Computed values

yuanjiangite (AuSn), r²SCAN geometry by LAK => product ρλ of resistivity and mean free path (constant mean free path, along a) 10.8 ×10⁻¹⁶ Ω m², product ρλ of resistivity and mean free path (constant mean free path, along c) 12.1 ×10⁻¹⁶ Ω m², product ρλ of resistivity and mean free path (constant mean free path, from the conductivity's mean over directions) 11.2 ×10⁻¹⁶ Ω m²
Bi2Ir [P21/c, #14], structure optimized with r2SCAN, axes chosen so that c > a > b by LAK (remark: without dispersion, so weakly bound layers or chains may lie too far apart; its Fermi surface is small, so slight doping could change this greatly) => product ρλ of resistivity and mean free path (constant mean free path, from the conductivity's mean over directions) 224 ×10⁻¹⁶ Ω m²
cubic Laves phase Al2La [Fd-3m, #227] by r2SCAN+SOC (remark: not checked against measurements) => product ρλ of resistivity and mean free path (constant mean free path) 16.6 ×10⁻¹⁶ Ω m²
NbRh3 [P63/mmc] by HSE06 (remark: not checked against measurements) => product ρλ of resistivity and mean free path (constant mean free path, along a) 10.4 ×10⁻¹⁶ Ω m², product ρλ of resistivity and mean free path (constant mean free path, along c) 8.15 ×10⁻¹⁶ Ω m², product ρλ of resistivity and mean free path (constant mean free path, averaged over directions) 9.53 ×10⁻¹⁶ Ω m²